Calculated properties

calcium iridate in No. 148 was studied in r²SCAN, where its shear elastic modulus equals 46 GPa and its E equals 125 GPa.
Within r²SCAN, Na5Au3Hf4O12 in No. 63 is found to have a shear elastic modulus of 42 GPa and an E of 109 GPa.